Calculated properties

1. low-density a-InGaZnO4 (4.75 g/cm³) with interstitial Cl, EF at the CBM, referenced to ½Cl2: DFT-r2SCAN (remark: a learned potential made the glass; not checked against measurements) standard deviation over sites of the formation energy (charge -1) 0.35 eV